Calculated properties

| Crystal | Space group | Theory | Vibrational frequency with the highest IR intensity [cm⁻¹] | I<sub>IR</sub> of the strongest band [km/mol] | IR intensity summed over all modes [km/mol] | Frequency of the highest polar LO mode [cm⁻¹] |
|---|---|---|---|---|---|---|
| YS<sub>2</sub> (yttrium sulfide) | P2<sub>1</sub>/c | r²SCAN | 221 | 385 | 1436 | 319 |
| AgCu<sub>2</sub>PS<sub>4</sub> | Pmn2<sub>1</sub> | r²SCAN | 480 | 509 | 1763 | 514 |